First-principles data

Formula & System & Theory & Remark & ¹⁷O NMR quadrupolar coupling parameter C_Q [MHz] \\
\hline
low-density amorphous InGaZnO$_{4}$ (5.53 g/cm³) & O atom (bonded to 2 Ga and 1 Zn; 2.67 Å from the defect) at interstitial H (charge -1; as H on metal; nearest metals In at 1.8 Å, In at 2.3 Å, Ga at 3.2 Å, Zn at 3.5 Å and Ga at 3.5 Å) & HSE06 on r²SCAN geometries & such values missed their lab check; a learned potential made the glass; usually not the lowest form at this charge & 5.19 \\